Computed values

orthorhombic Sr₂ZnGe₃ (Fmmm) by r²SCAN -> closest Zn–Ge contact distance 2.40 Å, closest Sr–Ge contact distance 3.35 Å
La2AgZn4Ga3 (P-4m2) by r²SCAN -> bare intraband plasma frequency ħω_p 4.53 eV, lowest principal unscreened plasma frequency 4.20 eV, first (lowest) plasmon energy 12.93 eV, solar absorptance of an opaque sample 40 %, T_lum (film thickness 10 nm) 22 %, width of the energy range where the principal components of Re ε differ in sign 0.00 eV
AgCuAl2O4 (P-6m2) by r²SCAN shifted to the HSE06 gap -> n(E ⊥ c) at 589 nm 2.33, refractive index along the c axis at 589 nm 2.12
orthorhombic AgInGa (Pmmm) by r²SCAN -> per-atom electron population of the occupied Ga(4s) states 1.3, centre of gravity of the occupied Ga 4s states with respect to the Fermi energy -6.08 eV, per-atom electron population of the occupied Ga(4p) states 2.1, centre of gravity of the occupied Ga 4p states with respect to the Fermi energy -3.41 eV
monoclinic Ba₄Sr₂Ca₃ (C2/m) by r²SCAN -> volume 56.0 Å³ per atom
cubic scandium fluoride by r²SCAN shifted to the HSE06 gap -> photon energy hν at the 10 per micron onset of direct absorption 9.33 eV, direct optical absorption coefficient α at λ = 589 nm 0.00 per μm, η_max of an ideal 0.5 μm thick solar cell (direct transitions only) 0.0 %
monoclinic CaBi₂RuO₈ (P2/m) by r²SCAN -> bandgap calculated with spin–orbit coupling (SOC) 0.00 eV
triclinic CuTaO₃F (P-1) by r²SCAN -> E_coh (SOC) 5.86 eV per atom